| Compound | Space group | Case | Theory | Remark | Result |
|---|---|---|---|---|---|
| Cd2Mg2S3Te | No. 65 | neutral Te monovacancy, 32 atoms per supercell | HSE06 hybrid DFT | - | mean density of states in a window of roughly ±0.4 eV centred on EF 0.031 states/eV per atom |
| AgPdCa4 | No. 123 | neutral Pd monovacancy, 24 atoms per supercell | revTPSS | - | mean density of states in a window of roughly ±0.4 eV centred on EF 0.662 states/eV per atom |
| RuAsSe | No. 14 | - | r2SCAN meta-GGA | - | computed largest eigenvalue gap in the neighborhood of the Fermi level 0.720 eV; computed HOMO-LUMO gap 0.720 eV |
| SnGa4Sb2Te | No. 121 | Cl at the Te position, on 1 of 4 sublattice sites | DFT (PBEsol) | doubtful | substitutional energy 0.4 eV |
| CrRh | P4/mmm | (110) surface, 11.1 Å film | DFT (PBEsol) | doubtful | computed band gap 0.0 eV |
| Ni2SiO4 | No. 227 | W at the Ni position, 12.5% W substitution | r2SCAN+rVV10 | doubtful: differences from other cells or methods may come from unequal k-meshes, smearings or other settings | maximum site-projected spin moment 1.668 Bohr magnetons |
| HfSc2Mg | No. 166 | - | r2SCAN meta-GGA | - | lattice constant a 3.230 angstrom; lattice constant c 31.48 angstrom; ρ 5.126 g cm⁻³; average nearest-neighbour interatomic distance 3.168 angstrom; minimum distance between any two atoms 3.148 angstrom |
| K2SiH6 | P-3m1 | (11-20) surface, 5.3 Å film | HSE06 hybrid DFT | - | computed minimum direct band gap 2.440 eV |
| NaLiSiH6 | P312 | neutral Na-on-Si antisite, 72-atom cell | HSE06 hybrid DFT | - | computed largest eigenvalue gap in the neighborhood of the Fermi level 2.373 eV; computed HOMO-LUMO gap 0.000 eV |
| Sc2HfPd3Ge3 | Amm2 | - | PET-OMat-S (machine-learned potential) | - | lowest zone-centre optic mode frequency (negative when imaginary) 70.17 cm^-1 |
| Pt6HfY | No. 123 | neutral Y monovacancy, 32 atoms per supercell | r2SCAN meta-GGA | - | mean density of states in a window of roughly ±0.4 eV centred on EF 0.621 states/eV per atom |
| ZrNbMo | Imma | - | TM | - | mean density of states in a window of roughly ±0.4 eV centred on EF 1.097 states/eV per atom |
| Zn5Pt6Zr | No. 12 | neutral Zn monovacancy (site 1 of 3), 36-atom supercell, referenced to the pure elements | PET-MAD-S 1.6 (machine-learned potential) | - | ΔEf 1.4 eV |
| B3N2As | No. 119 | (100) facet, thickness t = 5.7 Å | LAK | doubtful: it includes the strain energy of another functional's geometry | γ_surf 0.5 J m⁻² |
| Sn2AuSb | No. 166 | (11-20) facet, thickness t = 6.3 Å | DFT-LDA | doubtful: it includes the strain energy of another functional's geometry | γ_surf 0.8 J m⁻² |
| AlCuPd2 | No. 139 | (100) facet, thickness t = 8.0 Å | MS0 | - | workfunction 4.6 eV |
| Al4Ga3As6Sb | No. 44 | neutral native Al interstitial, 28 atoms per supercell | N12 | - | computed HOMO-LUMO gap 0.000 eV |
| CuPd6Nb | No. 123 | neutral Cu on the Pd site (next to 4 Cu and 8 Pd), 32 atoms per supercell | r2SCAN meta-GGA | - | mean density of states in a window of roughly ±0.4 eV centred on EF 0.650 states/eV per atom |
| HBiSe2O6 | - | neutral O monovacancy (site 4 of 6) in a sheet, 30-atom supercell, referenced to the pure elements | HSE06 hybrid DFT | - | ΔEf 2.4 eV |
| MgLa2Cu3Zn4 | P-4m2 | neutral Cu-on-Zn antisite (site 3 of 3), 30-atom cell | r2SCAN meta-GGA | doubtful: the cells may differ in a second way, such as a distortion that only some of them made, so their differences needn't come from the stated change | mean outward displacement of first-shell atoms from the defect site -0.027 angstrom; largest displacement magnitude among host-lattice atoms 0.262 angstrom |
| LiRb2As | No. 63 | (010) facet, thickness t = 20.5 Å | rMS-RPBEl | doubtful: it includes the strain energy of another functional's geometry | γ_surf 0.5 J m⁻² |
| Ru4CoAu4 | I4/mmm | - | HSE06 hybrid DFT | - | computed band gap 0.0 eV |
| Zn2AgLa | No. 62 | (001) facet, thickness t = 15.3 Å | DFT (PBEsol) | - | workfunction 2.9 eV |
| Sn3In3Au4 | No. 156 | - | optB88-vdW | - | mean density of states in a window of roughly ±0.4 eV centred on EF 0.370 states/eV per atom |